Simulation summary

crystal & space group & system & theory & remark & result \\
\hline
CH2CHCH(CH2)O on the (100) surface of iridium & - & - & optB88-vdW//rev-vdW-DF2 & the same calculation in rev-vdW-DF2 missed its lab check & formation energy w.r.t. CH4(g) + H2O(g) + H2(g) 2.60 eV \\
a-InGaZnO4 (6.9 OH/nm²) & - & band of the symmetric C-H stretch of CH3 bonded to C (3 modes per cell) at the reacting site after the step O-H* + Si(OEt)4 → O-Si(OEt)3* + EtOH, 1.2 nm² surface cell & r2SCAN+rVV10 & such values missed their lab check in r2SCAN+rVV10; one small patch, and a learned potential made the glass; the product may have lower forms & harmonic wavenumber of the lowest mode in the band 2996 cm⁻¹; maximum harmonic wavenumber among the band's modes 3014 cm⁻¹ \\
shorted Hf0.5Zr0.5O2-based FeCAP (Pca21 phase, (111) orientation) with Pt(111) electrodes & - & 6 cation planes thick, ordered alloy, fcc Pt strained to fit the film, abrupt single-domain model, polarization counted from cubic fluorite, with Al in place of all the outermost cations and 1/2 O removed for each outermost cation at its top interface, polarized away from the top interface & TASK on r2SCAN+rVV10 geometries & the same calculation in HSE06 missed its lab check; an electrode reconstructed & Φ_n (P pointing away from the interface) 2.90 eV; conduction-band offset from the electrode Fermi level (P toward the interface) 2.78 eV; depth of the valence-band maximum below the electrode Fermi level (P away from the interface) 2.37 eV; hole injection barrier at the electrode to which the polarization points 2.49 eV \\
amorphous In-Ga-Zn oxide (In:Ga:Zn = 2:3:1) & - & Ga atom (bonded to 4 O at 1.81 to 1.89 Å), defect-free, quenched sample 6 & LAK on r2SCAN geometries & such values missed their lab check; a learned potential made the glass & ⁷¹Ga quadrupole coupling constant (C_Q) -22.3 MHz \\
fluorinated monoclinic ZrO2(-111) surface at a F coverage of 18.0 nm⁻² & - & reaction Zr(NMe2)4* → Zr vacancy + Zr(NMe2)4(g) at a top Zr atom (originally bonded to 6 F; already out on the surface, 6.4 Å from its lattice site), after surface restructuring, in a cell of 1.33 nm² & rev-vdW-DF2//r2SCAN+rVV10 & not checked against measurements; includes a rearrangement of the surface; the surface has many rebuilt forms, and lower ones may exist; the surface is metastable, as it has a lower form & etch product desorption energy 2.74 eV \\
3-atom antimony nucleus on the clean RuO2(110) surface & - & lowest-energy structure found, unreacted with the surface & GGA-PBEsol & the same calculation in r2SCAN+rVV10 missed its lab check; the slab's magnetism may be an artefact & average adatom–adatom binding energy per atom of the cluster, isolated-adatom reference (positive = attractive) 0.41 eV; dissociation energy for loss of one atom as an isolated adatom 0.51 eV; cluster binding energy per atom with respect to atoms in vacuum (> 0 if bound) 3.53 eV \\
bare copper (111) substrate & - & band of the bend of CH bonded to two C and Cu (mixed with the C-C stretch of CH bonded to two C and Cu; the 4th highest in wavenumber of 8 such; 2 modes per cell) at the reacting site after the step RuCp2 → Ru(C5H5)* + C5H5*, 0.9 nm² surface cell & r2SCAN+rVV10 & such values missed their lab check in r2SCAN+rVV10; the product may have lower forms & intensity-weighted centroid of the harmonic frequencies 995 cm⁻¹; harmonic vibrational frequency upon H-to-D isotopic substitution 763 cm⁻¹ \\
one Cs atom on free-standing monolayer 1T-ZrS2 with one S vacancy in the upper face & - & where it lands from above, in a periodic sheet of 47 atoms & HSE06+rVV10 on r2SCAN+rVV10 geometries & the spin state depends on the k-mesh & energy of the highest occupied state referenced to the atom-side vacuum level -4.31 eV; E_LUMO − E_vac (atom side) -4.02 eV \\
antiparallel bilayer of GaSe-type AlSe in AbbA CbbC stacking & - & anion positions in capital letters, lowest atomic plane first & rev-vdW-DF2 with spin-orbit coupling & not checked against measurements & highest valence-band energy minus the top-side vacuum energy, at 0.21 of the way from the Γ point to the K point -5.761 eV; proportion of the valence-band-edge state localised in layer 1 from the bottom 50 %; proportion of the valence-band-edge state localised in layer 2 from the bottom 50 %; energy of the conduction band bottom at 0.92 of the Γ-to-M distance, measured from the vacuum level above -4.076 eV; CBM weight on layer 1 from the bottom 50 %; CBM weight on layer 2 from the bottom 50 % \\
monoclinic zirconia & - & Mn incorporated on the Zr sublattice, charge -1, spin 2, about C1 symmetry, nucleus: O with 2 Zr at 2.00 to 2.08 Å and 1 Mn at 2.18 Å, 2.18 Å from the atom with the most spin & HSE & - & isotropic ¹⁷O HFCC -12.8 MHz; anisotropic ¹⁷O hyperfine coupling constant b (A∥ = a + 2b) -1.87 MHz; electric quadrupole interaction constant eQV_zz/h of O-17 -1.14 MHz; η_EFG 0.35; atomic spin population (Voronoi partitioning) 0.058 electrons; spin-up minus spin-down s occupation in the atom's PAW sphere 0.006 electrons \\
monoclinic HfO2 & P21/c & N on O's site next to a vacancy of O, on the O site with 3 Hf neighbours at a mean 2.08 Å and the O site with 3 Hf neighbours at a mean 2.08 Å, net spin 0 μB at charge +3 and 1 μB at charge +2, in a metastable form at charge +3 & HISS & one charge is never the lowest (negative U) & mass-weighted atomic displacement between the relaxed +3 and +2 charge states 5.48 amu^½ Å; largest atomic displacement between the +3 and +2 charge states 0.71 Å \\
perovskite-structured GdScO3 & - & (111) layer, +2% equibiaxial strain, P21/c monodomain, pc axes a ≤ b ≤ c, constant-strain conditions at 0 K & LDA & not checked against measurements & directionally averaged static relative permittivity ε_r 24.4; static relative permittivity along the film normal 25.7; static dielectric constant along a 22.7; b-axis static dielectric constant 22.7; static permittivity ε_c 28.0 \\
alpha-alumina & R-3c & C incorporated on the Al sublattice complexed with Ga incorporated on the Al sublattice, charge +2, spin 1/2, about C1 symmetry, nucleus: Al with 5 O at 1.80 to 1.94 Å, 1.88 Å from the atom with the most spin & r2SCAN on HSE06 geometries & - & ²⁷Al nuclear quadrupole coupling constant (NQCC) 5.57 MHz; atomic spin population (Voronoi partitioning) -0.004 electrons \\
a-InGaZnO (In:Ga:Zn = 1:2:1) & - & O atom (bonded to 1 In, 2 Ga and 1 Zn; 2.79 Å from the defect) at an O vacancy holding one H (charge +1; as H on metal; the missing O was bonded to 1 In and 2 Ga; nearest metals Ga at 1.8 Å, In at 2.3 Å, Zn at 2.8 Å, Zn at 2.8 Å and Zn at 3.1 Å) & r²SCAN & such values missed their lab check; a learned potential made the glass & nuclear quadrupole coupling constant C_Q of ¹⁷O 2.29 MHz; quadrupolar asymmetry 0.85 \\
tantalum nitride & P-62m & vacancy-mediated migration of Cd, Ta sublattice, paired with V_Ta, rich limits at the elemental references or the onset of spontaneous vacancy formation, other compounds not considered & r²SCAN & this method missed its lab check; may not be converged with the cell's size; diffusion in real samples may be far faster & activation energy for diffusion including vacancy formation in the tantalum-rich limit 7.19 eV; activation energy for diffusion including vacancy formation in the nitrogen-rich limit 4.49 eV \\
clean AlN(10-10) & - & ordered monolayer of the carboxylic acid C13H23F3O2 (R-COOH → RCOO* + H*, R = 12,12,12-trifluorododecyl, H* on a surface anion) & rev-vdW-DF2 & this kind of calculation missed its lab check & surface density that minimises the energy per adsorbed molecule (2.59, 3.24 and 4.32 compared) 3.24 molecules/nm² \\